DFT results

PBEsol gives Fe2Ni3Pt4 [#42] a N(E) within ~0.4 eV of EF of 0.986 states/eV per atom, a degree of spin polarisation around EF of -27.53 %, a largest single-site spin moment (m_max) of 2.925 μ_B and an enthalpy of mixing ΔH_mix from the I4/mmm end members Fe5Pt4 and Ni5Pt4 of -67.23 meV per atom.

r²SCAN predicts that Mn7RuN8 [#123] (dopants far apart) (remark: not the ground state) has a N(E) within ~0.4 eV of EF of 0.466 states/eV per atom, a degree of spin polarisation around EF of 44.83 %, a cell spin magnetic moment of 52.84 μ_B and a largest single-site spin moment (m_max) of 3.528 μ_B.

HSE06 gives lithium replacing copper (Li_Cu) (site 1 of 3) in Ca4Cu3Al [#25] (site fraction 1/12) a N(E) within ~0.4 eV of EF of 0.554 states/eV per atom.

r²SCAN predicts that LaVN2 [#144] has a N(E) within ~0.4 eV of EF of 0.590 states/eV per atom.

rVV10 gives Cr4AlTe8 [F-43m] a N(E) within ~0.4 eV of EF of 0.342 states/eV per atom, a degree of spin polarisation around EF of 55.62 % and a largest single-site spin moment (m_max) of 2.995 μ_B.

OFR2 predicts that mercury replacing aluminum (Hg_Al) in Ni5Al [#189] (site fraction 1/6) has a N(E) within ~0.4 eV of EF of 1.345 states/eV per atom, a degree of spin polarisation around EF of -31.90 %, a cell spin magnetic moment of 7.895 μ_B and a largest single-site spin moment (m_max) of 0.319 μ_B.

LDA predicts that Zr4NbC2N3 [#160] has a N(E) within ~0.4 eV of EF of 0.276 states/eV per atom.

HSE06 predicts that neutral antisite zinc on the cobalt sublattice (Zn_Co) in Co2ZnSn4 [#166] (28 atoms/cell) has a N(E) within ~0.4 eV of EF of 0.322 states/eV per atom.

r²SCAN predicts that BaRh2Sb [#166] has a N(E) within ~0.4 eV of EF of 0.471 states/eV per atom.

r²SCAN gives hafnium replacing platinum (Hf_Pt) in Pt2B [#194] (25% Hf-doped) a N(E) within ~0.4 eV of EF of 0.569 states/eV per atom.

HSE06 gives Ca4Au3Sb [#139] a N(E) within ~0.4 eV of EF of 0.381 states/eV per atom.

PBEsol predicts that YAu2Zn5 [#12] has a N(E) within ~0.4 eV of EF of 0.341 states/eV per atom.

PBEsol predicts that neutral interstitial carbon (C_i) in Cr8Ru [#139] (27 atoms/cell) has a N(E) within ~0.4 eV of EF of 1.003 states/eV per atom.

PBEsol gives a neutral Co interstitial in SrRhCoO6 [P312] (27-atom cell) a N(E) within ~0.4 eV of EF of 0.721 states/eV per atom, a degree of spin polarisation around EF of -10.87 %, a cell spin magnetic moment of 3.164 μ_B and a largest single-site spin moment (m_max) of 0.395 μ_B.

SOGGA11 predicts that neutral antisite germanium on the palladium sublattice (Ge_Pd) (site 2 of 5) in Pd12Ag3Ge [#123] (32 atoms/cell) has a N(E) within ~0.4 eV of EF of 0.807 states/eV per atom.

N12 gives neutral antisite silicon on the iron sublattice (Si_Fe) (14-fold site) in Fe6BSi2 [#157] (27 atoms/cell) a N(E) within ~0.4 eV of EF of 0.785 states/eV per atom, a degree of spin polarisation around EF of -44.97 %, a cell spin magnetic moment of 30.5 μ_B and a largest single-site spin moment (m_max) of 2.081 μ_B.

PBEsol gives lithium replacing copper (Li_Cu) in L12 AuCu3 (site fraction 1/24) a N(E) within ~0.4 eV of EF of 0.295 states/eV per atom.

PBEsol gives palladium replacing platinum (Pd_Pt) in IrPtCuAl [#216] (site fraction 1/8) a N(E) within ~0.4 eV of EF of 0.422 states/eV per atom.

LAK gives neutral antisite magnesium on the iridium sublattice (Mg_Ir) in MgTaIr2 [#123] (32 atoms/cell) a N(E) within ~0.4 eV of EF of 0.496 states/eV per atom.

r²SCAN gives lead replacing iron (Pb_Fe) (6-fold site) in Fe3O4 [#141] (site fraction 1/12) a N(E) within ~0.4 eV of EF of 0.456 states/eV per atom, a degree of spin polarisation around EF of -93.63 %, a cell spin magnetic moment of 50.05 μ_B and a largest single-site spin moment (m_max) of 3.946 μ_B.

LDA gives titanium replacing ruthenium (Ti_Ru) in NaCl-type RuH (site fraction 1/16) a N(E) within ~0.4 eV of EF of 0.580 states/eV per atom.

HSE06 gives Pd9GaSn2 [#107] a N(E) within ~0.4 eV of EF of 0.283 states/eV per atom.

r²SCAN predicts that indium replacing tin (In_Sn) (next to 6 S) in NbSn2S5Se [#1] (site fraction 1/8) has a N(E) within ~0.4 eV of EF of 0.226 states/eV per atom.

vdW-DF3-opt1 gives magnesium replacing niobium (Mg_Nb) (12-fold site) in Nb3B2 [#127] (site fraction 1/18) a N(E) within ~0.4 eV of EF of 0.353 states/eV per atom.